## silver impurity at the CSL Σ5 (310)[001] symmetric tilt boundary in fcc rhodium, most stable site, one solute atom per 0.91 nm²
DFT (r2SCAN) results
minimum Ag-Rh distance from the solute: 2.71 angstrom
Bader charge of the Ag solute: 0.12 e
Voronoi volume V_V of solute Ag: 17.0 Å^3